First-principles data

A (101) slab of Y8InSe4 (space group No. 87) (3.8 Å film) was studied in DFT-PBEsol, where its surface energy equals 1.05 J/m².

Within WC, the (100) surface of BaAu2Ga2 (space group I4/mmm) (6.8 Å film) (remark: doubtful: it includes the strain energy of another functional's geometry) is found to have a surface energy of 0.95 J/m².

Within DFT-HSE06, the (001) surface of Pd6Au5In (space group Immm) (6.2 Å film) (remark: doubtful: it includes the strain energy of another functional's geometry) is found to have a surface energy of 1.19 J/m².

A (100) slab of ThPd2Ge2 (space group No. 139) (6.4 Å film) was studied in DFT-r2SCAN, where its surface energy equals 1.56 J/m².

A (10-10) slab of Au7Cu2 (space group No. 189) (6.7 Å film) was studied in r²SCAN+D3(BJ), where its surface energy equals 1.55 J/m².

Within PET-OMat-S (machine-learned potential), the (100) surface of Ti2NbCN2 (space group I4mm) (6.1 Å film) is found to have a surface energy of 2.64 J/m².

Within r²SCAN+SOC, a (0001) slab of Ca3InN3 (space group No. 176) (12.5 Å film) is found to have a surface energy of 0.63 J/m².

Within DFT-PBEsol, a (100) slab of BaCoNiP2 (space group No. 119) (3.8 Å film) is found to have a surface energy of 1.11 J/m².

Within DFT-PBEsol, a (010) slab of CsSnF2Br (space group No. 8) (10.7 Å film) is found to have a surface energy of 0.10 J/m².

Within DFT-PBEsol, a (11-20) slab of InGa4PAs4 (space group No. 160) (8.1 Å film) is found to have a surface energy of 0.62 J/m².

A (11-20) slab of LaCo2 (space group No. 191) (5.8 Å film) was studied in DFT-PBEsol, where its surface energy equals 1.72 J/m².

A (010) slab of CdHgZn2Te4 (space group No. 8) (11.1 Å film) was studied in DFT-PBEsol, where its surface energy equals 0.22 J/m².